First-principles data

We ran DFT-r2SCAN on interstitial H at the coincidence interface of NiAl(110) with O-terminated α-quartz SiO2(0001) (one solute atom per 1.74 nm², matched at 15:8 surface cells, rotated by 30°, SiO2 strained by 2.9% and 0.8%) (remark: not checked against measurements; an idealized interface, with no sites tried inside the SiO2; the partner has distorted) and found that its segregation energy at the most stable site, relative to an interstitial site in bulk NiAl (negative = favourable) is -1.51 eV.
When NH2 on fluorinated alpha-Al2O3(0001) with 15.3 bridge-bonded F per nm² (coverage 0.73 per nm², intact) is calculated with RPBE-D3//r2SCAN+rVV10 (remark: not checked against measurements), the E_slab+ads − E_slab − E_ads,free is -0.11 eV.
When gaseous Sn(NEtMe)2 (name: bis(ethylmethylamido)tin) is calculated with ωB97M-V//ωB97X-D3(BJ), the energy of the relaxed cation relative to the cation at the neutral geometry is -0.45 eV and the anion relaxation energy (E_relaxed − E_neutral geometry) is -0.27 eV.
We ran r2SCAN+rVV10 on GaN (wurtzite), Y content 8.33% of cation sites ((0001) film at -1% biaxial strain, one quasi-random Ga44Y4N48 cell, uniform polarization reversal through the layered hexagonal structure) and found that its V/N_cation at the transition state is 23.42 Å3, its c/a (TS) is 1.652 and its calculated band-gap energy (at the transition state) is 2.34 eV.
When a surface Ge atom (bonded to Si and Ge, and to Mo of the adsorbate; 0.5 Å below the adsorbate-free surface's top heavy atom) beside reacted MoO2Cl2 (split into ClMoO2 (on Ge and Si) and Cl (on Si)) on p(2×2) asymmetric-dimer phase of clean Si0.5Ge0.5(100) (coverage 0.82 per nm²) is calculated with HSE06 ΔSCF on r2SCAN+rVV10 geometries (remark: its lab check passed, but had no case like this; one random arrangement of the alloy; a 3p hole stands in for the 3d one; other products may be lower), the Ge 3d5/2 binding energy (referenced to the vacuum level of the adsorbate-free surface, calibrated to one measured line) is 34.58 eV and the Ge 3d5/2 binding energy shift relative to the substrate peak is 0.65 eV.
When MoO2Cl2* on the Mo/N-terminated β-Mo2N(001) surface is calculated with detailed balance with unit sticking on rev-vdW-DF2 (remark: this method missed its lab check on binding energies), the log10 of the rate constant for desorption in s⁻¹ at 200 °C is -38.1, the log10 of the rate constant for desorption in s⁻¹ at 300 °C is -28.2 and the log10 of the rate constant for desorption in s⁻¹ at 400 °C is -21.3.
When the aqueous equilibrium [HfCl(H2O)7]³⁺ + Cl⁻ ⇌ [HfCl2(H2O)5]²⁺ + 2 H2O is calculated with LC-ωPBE-D3(BJ)/SMD//B3LYP-D4 with no outer waters (remark: the same calculation in ωB97M-V/SMD missed its lab check; the method's mean absolute error on like measurements is 8.8 log units), the log stability constant (log₁₀ K) at 25 °C is 9.7.
We ran PBE0-D3(BJ)//ωB97X-D3(BJ) on the gas-phase electron-impact dissociative ionization e + AsH(SiH3) → AsH⁺ + SiH3 + 2e (remark: not checked against measurements) and found that its thermodynamic threshold energy at 0 K is 12.22 eV.
We ran optB88-vdW//rev-vdW-DF2 on CHOH on Ru(0001) at an initial Cp coverage of 1.9 nm⁻² (1.59 nm² cell) (remark: the same calculation in rev-vdW-DF2 missed its lab check on clean surfaces; an adsorbed state may be short-lived; the clean surface's cell may differ in width) and found that its ΔΔE_ads vs. clean surface (positive = weaker binding) is 0.05 eV.
We ran rev-vdW-DF2 on an adlayer of tmeda on Al/Co-terminated CoAl(110) (1.6 nm² cell, tmeda: tetramethylethylenediamine) (remark: not checked against measurements; at best metastable in rev-vdW-DF2) and found that its average binding energy per adsorbate at 2.5 per nm², with negative meaning bound is -0.80 eV.
When vacancy-assisted diffusion of substitutional silicon on copper sites in cubic Cu (copper) in #225 (path: the lowest for long-range travel) is calculated with RPBE (remark: a rival form or path lies close; the same calculation in PBEsol missed its lab check), the ΔP_min, lowest principal value of the transition-state elastic dipole tensor less the orientational average of the ground-state one (P > 0 for expansion) is -1.0 eV, the ΔP2 (ΔP1 ≤ ΔP2 ≤ ΔP3), principal values of the saddle-point elastic dipole minus the orientation-averaged ground-state dipole, positive = expansive is 1.2 eV and the largest eigenvalue of ΔPij = Pij(saddle) − ⟨Pij(ground state)⟩ averaged over orientations (positive for lattice expansion) is 4.7 eV.
We ran r2SCAN+rVV10 on the ligand transfer F* + Hacac → acac* + HF, which hands acac to a top Zr atom (originally bonded to 6 F) on beta-ZrF4 (100) (1.54 nm² cell) (remark: not checked against measurements) and found that its adsorption energy before reaction (negative if bound) is -1.93 eV, its overall reaction energy, separated reactants to separated products is -0.99 eV, its reaction energy before product desorption, relative to the separated reactants is -1.51 eV, its desorption energy of the product molecule is 0.52 eV and its ΔE_rxn (separated reactants → separated products, lowest-energy surface configuration found) is -1.09 eV.